## W_Ga point defect close to the interface of amorphous HfO2 on amorphous InGaZnO4, 1.4 Å into the amorphous InGaZnO4 from interface 1
HISS results
remark: one site in one model; one charge is only metastable; the glass itself may hold the carrier
(+1/0) charge transition level above the a-InGaZnO4 VBM: 4.03 eV

## O vacancy with 2 N in place of 2 O beside it near the interface of amorphous SiO2 on amorphous InGaZnO4, 3.3 Å into the amorphous InGaZnO4 from interface 1
HSE06 results
remark: one site in one model; a metastable level; this method missed its lab check
(+1/0) charge transition level above the a-InGaZnO4 VBM: 1.32 eV